Task: estimate the PBEsol result for the (010) surface of CrAl (Pnma) (4.1 Å film) (remark: doubtful).
Answer: workfunction 4.64 eV

Q: What does HISS give for a slab model of the (100) surface of strontium manganese rhodium germanide (SrMnRhGe2) (ca. 8 Å thick, outermost manganese exchanged for titanium) (remark: doubtful)?
A: The workfunction is 3.73 eV.

Q: What does TASK give for a (110) slab of TaSi2C3 (Cmc21) (14.8 Å thick)?
A: The workfunction is 3.05 eV.

Q: What does N12 give for the (11-20) surface of PdNi5 (P-6m2) (3.8 Å film)?
A: The workfunction is 4.21 eV.

Task: estimate the PBEsol result for a (110) slab of intermetallic NbMo2 (I4/mmm) (13.4 Å thick).
Answer: workfunction 4.53 eV

Task: estimate the SOGGA result for a slab model of the (10-10) surface of intermetallic TiV2 (thickness: approx. 13 Å).
Answer: workfunction 4.06 eV

Q: What does HSE06 give for a (11-20) slab of intermetallic NiCuAl2 (R3m) (6.8 Å thick)?
A: The workfunction is 4.16 eV.

Task: estimate the HSE06 result for the (10-10) surface of NiSn (P6/mmm) (10.6 Å film).
Answer: workfunction 4.49 eV

Q: What does HSE06 give for the (100) surface of Mg5In2Ga (I4/mmm) (6.7 Å film)?
A: The workfunction is 3.80 eV.

Task: estimate the r2SCAN+SOC result for a (110) slab of calcium gold germanide (Ca5Au4Ge) (P4/mmm) (10.0 Å thick).
Answer: workfunction 2.96 eV

Q: What does LDA+SOC give for the (10-10) surface of PdAuSb2 (P-3m1) (14.7 Å film)?
A: The workfunction is 4.79 eV.

Task: estimate the PBEsol result for a (10-10) slab of intermetallic Au2Cu3InSn6 (P-3m1) (3.7 Å thick).
Answer: workfunction 4.43 eV

Q: What does PBEsol give for a slab model of the (001) surface of intermetallic Hf2PtAu (~13 Å thick, indexed on the ordered crystal's axes, outermost Hf replaced by Ti)?
A: The workfunction is 3.75 eV.

Task: estimate the HSE06 result for a (110) slab of iridium nickel boride (IrNi3B2) (C2/m) (10.1 Å thick).
Answer: workfunction 5.12 eV

Q: What does TM give for a (100) slab of cesium cobalt sulfide (CsCo2S2) (I4/mmm) (5.6 Å thick)?
A: The workfunction is 3.39 eV.

Q: What does r²SCAN give for a (110) slab of titanium niobium silicide (TiNbSi4) (F222) (4.1 Å thick)?
A: The workfunction is 4.10 eV.

Task: estimate the PBEsol result for the (11-20) surface of CoRhF6 (R-3) (5.0 Å film).
Answer: workfunction 7.43 eV

Task: estimate the r²SCAN result for a (110) slab of intermetallic Ti2TaMn (P4/mmm) (4.2 Å thick).
Answer: workfunction 4.25 eV

Task: estimate the HSE12s result for a slab model of the (110) surface of ordered Mg0.8Zn0.2Ag (ca. 9 Å thick, outermost magnesium exchanged for aluminum).
Answer: workfunction 4.53 eV

Task: estimate the r²SCAN result for a (001) slab of intermetallic V2Pd5 (C2/c) (7.0 Å thick) (remark: doubtful).
Answer: workfunction 4.40 eV

Task: estimate the HISS result for a (110) slab of intermetallic Pd5Ag2 (C2/c) (9.0 Å thick).
Answer: workfunction 4.66 eV

Q: What does r²SCAN give for the (001) surface of Ta2WC3 (I4/mmm) (6.6 Å film)?
A: The workfunction is 3.58 eV.

Q: What does r²SCAN give for a (010) film of Ta5Sn (about 14 Å thick ({110} on the underlying cubic axes), with V for the outermost Ta) (remark: doubtful)?
A: The workfunction is 4.11 eV.

Task: estimate the PBEsol result for a (110) slab of intermetallic FeZn (P4/mmm) (8.9 Å thick).
Answer: workfunction 4.42 eV

Task: estimate the r²SCAN result for a (010) slab of intermetallic Ti2WCu4Al (P21/m) (8.3 Å thick).
Answer: workfunction 3.85 eV

Task: estimate the PBEsol result for the (11-20) surface of CaIn2Ge2 (P-3m1) (6.6 Å film).
Answer: workfunction 4.30 eV

Task: estimate the PBEsol result for a (11-20) slab of intermetallic Co3PdNi2 (P3m1) (3.8 Å thick).
Answer: workfunction 4.65 eV

Task: estimate the PBEsol result for a (10-10) slab of calcium palladium indium germanide (Ca3Pd2In3Ge) (P-62m) (13.1 Å thick).
Answer: workfunction 3.16 eV

Task: estimate the HSE06 result for a (110) slab of intermetallic Rh2AgZn3 (P4/mmm) (8.6 Å thick).
Answer: workfunction 4.52 eV

Task: estimate the r2SCAN+SOC result for a (11-20) slab of intermetallic PtCuAl (P-3m1) (6.4 Å thick).
Answer: workfunction 4.95 eV

Task: estimate the PBEsol result for the neutral point defect Nb_Mo (site 2 of 2) in a sheet of niobium molybdenum selenide (NbMo2Se6) (27-atom supercell).
Answer: workfunction 5.45 eV

Task: estimate the r2SCAN+SOC result for a (100) slab of intermetallic Ag8Ga (I4/mmm) (8.5 Å thick).
Answer: workfunction 4.22 eV